DFT results

Neutral v_O (site 3 of 5) in ordered Mg0.2Zn0.8O [Cm] (30-site supercell, all Δμ = 0 relative to the elemental phases) was studied in SevenNet-l3i5 (machine-learned potential), where its formation enthalpy equals 4.01 eV.
Neutral H_i in Cd2HgS2Se [P3m1] (24-site supercell, all Δμ = 0 relative to the elemental phases) was studied in DFT-r2SCAN (remark: doubtful: it includes the strain energy of another functional's geometry), where its formation enthalpy equals 0.92 eV.
Within DFT-PBEsol, neutral v_Sc in C15 Ir2Sc [Fd-3m] (supercell size: 24 atoms, chemical potential limit: Ir-rich) is found to have a formation enthalpy of 2.03 eV.
Within DFT-r2SCAN, neutral B_i in hcp Cu (36-site supercell, all Δμ = 0 relative to the elemental phases) (remark: doubtful) is found to have a formation enthalpy of 1.74 eV.